Computed values

Crystal, Space group, Theory, Calculated electronic band gap [eV]
Sn4S7Te, R3m, r2SCAN+SOC, 0.50
Nb3Ru4Ag, I4/mmm, TM, 0.00